ωB97M-V//PBE0-D3(BJ) predicts that the gas-phase reaction AsH2(NH2) → AsH + NH3 (remark: not checked against measurements) has a reaction enthalpy at 298 K of 108.9 kJ mol⁻¹, a free energy change ΔG for the reaction at 298 K, 1 bar of 71 kJ mol⁻¹, a free energy change ΔG for the reaction at 500 K, 1 bar of 45 kJ mol⁻¹ and a free energy change ΔG for the reaction at 700 K, 1 bar of 20 kJ mol⁻¹.

ωB97M(2)//PBE0-D3(BJ) predicts that the gas-phase reaction SiH3(NHiPr) → SiH3(NH2) + propene (remark: not checked against measurements) has a reaction enthalpy at 298 K of 68.4 kJ mol⁻¹.

ωB97M(2)//PBE0-D3(BJ) predicts that the gas-phase reaction Al(CH3CH(CH2)CH3)Cl2 → AlCl2 + CH3CH(CH2)CH3 (remark: not checked against measurements) has a reaction enthalpy at 298 K of 338.7 kJ mol⁻¹.

rev-vdW-DF2//PBE0-D3(BJ) predicts that the gas-phase reaction Si(CH3)3(N(C(CH3)(NCH(CH3)2))(CH(CH3)2)) → CH3CH(CH3)NC(CH3)NC(CH3)CH3 + SiH(CH3)3 (remark: not checked against measurements) has a reaction enthalpy at 298 K of 108.6 kJ mol⁻¹.

PW6B95-D3(BJ)//ωB97X-D3(BJ) gives the gas-phase silylation SiH2Cl2 + SiH2Cl2 → SiH2ClSiHCl2 + HCl (remark: not checked against measurements) an enthalpy of reaction at 298 K of 96.6 kJ mol⁻¹.

r2SCAN-D4//PBE0-D3(BJ) predicts that the gas-phase reaction BiH2(OEt) → BiH3 + MeCHO (remark: not checked against measurements) has a reaction enthalpy at 298 K of 61.7 kJ mol⁻¹.

r2SCAN-D4//ωB97X-D3(BJ) predicts that the gas-phase silylation Si(CH3)3(N(CH3)2) + Si2H6 → CH3N(CH3)Si(CH3)2SiH3 + SiH3CH3 (remark: not checked against measurements) has an enthalpy of reaction at 298 K of 9.6 kJ mol⁻¹.

ωB97M-V//PBE0-D3(BJ) predicts that the gas-phase reaction AlH2(CH3CH(CH3)O) → AlH3 + CH3C(CH3)O (remark: this method missed its lab check) has a reaction enthalpy at 298 K of 185.8 kJ mol⁻¹.

r2SCAN+rVV10//PBE0-D3(BJ) predicts that the gas-phase reaction NbCl5 → NbCl4 + Cl (remark: not checked against measurements) has a reaction enthalpy at 298 K of 308.2 kJ mol⁻¹.

PW6B95-D3(BJ)//ωB97X-D3(BJ) predicts that the gas-phase reaction HfCpCl3 + Si(CH3)(OSiH3)3 → Hf(CH3)Cl3 + Si(OSiH3)3(cyclo[CHCHCHCHCH]) (second reactant: a molecular model of a methyl; surface modeled: a low-k organosilicate) (remark: not checked against measurements) has an enthalpy of reaction at 298 K of 189.4 kJ mol⁻¹.

ωB97M(2)//PBE0-D3(BJ) gives the gas-phase reaction Al(MeCp) → Al + MeCp (remark: not checked against measurements) a reaction enthalpy at 298 K of 395.0 kJ mol⁻¹.

CCSD(T)//PBE0-D3(BJ) gives the gas-phase reaction As(NMe2)3 + H2O → As(NMe2)2(OH) + HNMe2 (remark: not checked against measurements) a reaction enthalpy at 298 K of -12.7 kJ mol⁻¹.

CCSD(T)//PBE0-D3(BJ) predicts that the gas-phase reaction Al(N(CH3)2)2(CH3O) → AlH(N(CH3)2)(CH3O) + CH3NCH2 (remark: not checked against measurements) has a reaction enthalpy at 298 K of 160.2 kJ mol⁻¹.

PBE0-D3(BJ) gives the gas-phase reaction Hhfac → CF3C(OH)CHCO + CF3 (Hhfac: hexafluoroacetylacetone (enol), hfac: hexafluoroacetylacetonate) (remark: not checked against measurements) a reaction enthalpy at 298 K of 357.9 kJ mol⁻¹ and an entropy change of the reaction at 298 K and 1 bar of 213 J/(mol K).

r2SCAN-D4//ωB97X-D3(BJ) predicts that the addition MoOF4(g) + BH3(g) → MoH(BH2O)F4(g) (remark: not checked against measurements; a species has a lower, rearranged form) has an enthalpy of reaction at 298 K of 1.3 kJ mol⁻¹.

ωB97M(2)//PBE0-D3(BJ) gives the gas-phase reaction Al(acac)Cl2 → Al(CH3C(O)CHC(CH2)O)Cl2 + H (acac: acetylacetonate) (remark: not checked against measurements) a reaction enthalpy at 298 K of 397.0 kJ mol⁻¹.